a mean-field microkinetic model on r2SCAN+rVV10//rev-vdW-DF2 (worse than guessing on published processes) run on thermal ALD of Ir on Ir(111) from Ir(C2H4)2(acac), then HCOOH, doses: 10 Pa for 2 s then 100 Pa for 10 s, with 5 s purges, acac: acetylacetonate (remark: this model missed its lab check; the model has no sink for the precursor's carbon, so any that stays limits growth; self-limited growth, with solid C favoured) finished: net growth per cycle (GPC) of Ir at 200 °C = 0.20 atoms/nm²
a mean-field microkinetic model on r2SCAN+rVV10//rev-vdW-DF2 (worse than guessing on published processes) run on thermal ALD of IrSi on Si-terminated IrSi(011) (axes b < a < c) from Ir(acac)(CO)2, then SiH3CH3, doses: 10 Pa for 2 s then 100 Pa for 10 s, with 5 s purges, acac: acetylacetonate (remark: this model missed its lab check; growth from the precursor alone may be false; the precursor already loosens a ligand as it lands; the model has no sink for the precursor's carbon, so any that stays limits growth; saturation is unsure, as dense layers rebuild the surface; self-limited growth, off the film's composition, with solid SiO2 favoured) finished: net growth per cycle (GPC) of Ir at 300 °C = 0.89 atoms/nm², net growth per cycle (GPC) of Si at 300 °C = 1.5 atoms/nm²
HSE06 run on 4H-SiC, B–Mg complex (B_C–Mg_Si), C k site and Si k site, total magnetization 0 μB at defect charge -1 and 1 μB at -2, relaxed to a metastable local minimum at charge -1 finished: E(-/2-) - E_VBM = 1.83 eV, E_CBM - E(-/2-) = 1.31 eV
ωB97M-V//ωB97X-D3(BJ) run on gas-phase protolysis Si(CH3)(N(CH3)2)(OCH3)2 + CH3OH → Si(N(CH3)2)(OCH3)3 + CH4 (remark: this method missed its lab check on activation energies) finished: activation enthalpy ΔH‡ at 298 K for the singlet pathway from isolated reactants = 159.3 kJ/mol
rev-vdW-DF2 run on ZnF2 on the (111) surface of platinum (remark: this method missed its lab check) finished: binding energy to the surface (negative if bound) = -1.07 eV, formation energy (reference species: Zn(s), HF(g), H2(g)) = -0.65 eV
LAK on r2SCAN geometries run on a-Ga-Zn-O (cation ratio Ga:Zn = 2:1), O atom (bonded to 3 Ga; 3.21 Å from the defect) at interstitial H (charge -1; as a hydroxyl; nearest metals Ga at 2.4 Å, Ga at 2.4 Å, Ga at 2.7 Å, Zn at 2.8 Å and Ga at 3.1 Å) (remark: such values missed their lab check; a learned potential made the glass; metals trap two of the electrons; includes a lasting rearrangement of the glass) finished: C_Q(¹⁷O) = 5.33 MHz
ωB97M(2) with measured sublimation enthalpies and rev-vdW-DF2's formation energy of the solid run on reaction 2 Ni(EtCp)2(g) + 3 AlI3(g) + 5/2 H2(g) → Ni2Al3(s) + 4 cyclo[C(CHCH3)CHCHCHCH](g) + 9 HI(g) (remark: the same calculation in ωB97M-V missed its lab check) finished: ΔH(298 K) of reaction = 10.50 eV
r2SCAN on HSE06 geometries run on c-In2O3, Ga–Zn complex (Ga_In–Zn_In), charge 0, spin 1/2, on the In site with 6 O at a mean 2.18 Å and the In site with 6 O at a mean 2.19 Å, about C1 symmetry, nucleus: Zn with 5 O at 2.00 to 2.30 Å, part of the defect, 2.66 Å from the atom with the most spin (remark: a lower, rearranged state exists) finished: eQV_zz/h (⁶⁷Zn) = -17.4 MHz, net unpaired spin inside the atomic Voronoi polyhedron = 0.009 electrons
HSE06-D3(BJ)//r2SCAN+rVV10 run on HfF4(100) slab with one more HfF4 unit, reaction HfH3* + F* → HfH3F(g) at the added Hf atom (originally bonded to 6 F), simulation cell with a 1.52 nm² cross-section parallel to the surface (remark: not checked against measurements) finished: desorption energy (E_des) of the etch product = 2.47 eV
HSE06 (partly with r2SCAN force constants) + T-matrix run on Ge, Au at a substitutional site (Au_Ge), net charge -1 e (remark: not checked against measurements; rough, as its electronic state depends on the k-points; the force constants are rough) finished: lowest resonant phonon-scattering frequency, sharp or broad, from the scattering phase shifts = 1.4 THz
LDA run on calcium and tin co-doped GaN, rocksalt phase, at 25% and 25% of the cation sites, respectively, fully relaxed Ga24Ca12Sn12N48 supercell, one special quasi-random structure (remark: the same calculation in r2SCAN+rVV10 missed its lab check) finished: energy above the wurtzite phase = 225.9 meV per formula unit
PBEsol on HSE06 geometries run on rutile SnO2 (space group P42/mnm), Zn on Sn's site, charge +1, spin 3/2, about Cs symmetry, nucleus: Sn with 6 O at 2.02 to 2.18 Å, 3.7 Å from the atom with the most spin, mean of 2 alike (remark: a lower, rearranged state exists; not a gapped ground state in this method) finished: net unpaired spin inside the atomic Voronoi polyhedron = -0.005 electrons
rev-vdW-DF2 run on clean W(110), ordered monolayer of the carboxylic acid C13H23F3O2 (R-COOH → RCOO* + ½ H2, R = 12,12,12-trifluorododecyl), 3.54 × 10¹⁴ molecules/cm², 1 per cell (remark: this kind of calculation missed its lab check; such tilts were far too large; a carboxylate has bent over, and binds through its carbon too) finished: tail tilt angle θ from the surface normal = 51 degrees
PBEsol ΔSCF on r2SCAN+rVV10 geometries run on monoclinic HfO2 with a fluorinated (001) face carrying bridging fluorine at an areal density of 7.6 nm⁻², surface O atom (bonded to 2 Hf, and to Zn of the adsorbate; 0.3 Å below the adsorbate-free surface's top heavy atom) beside intact adsorbed ZnEt2, coverage 0.95 × 10¹⁴ cm⁻² (remark: its lab check passed, but had no case like this; one of several forms of this termination; the surface is metastable, as it has a lower form) finished: BE(O 1s) relative to E_vac of the surface prior to adsorption (single-line experimental calibration) = 536.02 eV, O 1s BE shift from the substrate signal = -0.50 eV
r2SCAN run on W substituting for Ni at the Σ5 (210)[001] symmetric tilt grain boundary in fluorite NiSi2, substituting for Ni 1.8 Å from the boundary plane, one solute atom per 1.30 nm² (remark: not checked against measurements) finished: E_seg relative to a substitutional site in bulk NiSi2 (negative if bound) = -0.21 eV
r2SCAN+rVV10 run on clean Si(001)-(2×1) surface, band of the umbrella of CH3 bonded to Si (one mode per cell) at the reacting site after the step SiH3CH3(g) → SiH2CH3* + H* (at the two atoms of one dimer (bare Si and bare Si)), cell covering 2.4 square nanometres (remark: not checked against measurements; the product may have lower forms) finished: infrared intensity per cell for polarization perpendicular to the surface = 1.6 km/mol